CrV<sub>2</sub>SiO<sub>10</sub> (space group P-4) (temperature: 300) was studied in Boltzmann equation in PET-MAD, on a structure that the potential relaxed and DFT didn't, where its share of the lattice thermal conductivity that is tunnelling between modes at 300 K by the Boltzmann equation in a learned potential equals 8.18 %, its share of the heat-carrying phonons' scattering that is by four-phonon collisions at 300 K by the Boltzmann equation in a learned potential equals 11.9 %, its free path beyond which half of the heat is carried at 300 K by the Boltzmann equation in a learned potential equals 23.7 nm, its lattice thermal conductivity along a at 300 K by the Boltzmann equation in a learned potential equals 6.26 W/(m K), its lattice thermal conductivity along b at 300 K by the Boltzmann equation in a learned potential equals 6.26 W/(m K) and its lattice thermal conductivity along c at 300 K by the Boltzmann equation in a learned potential equals 1.85 W/(m K).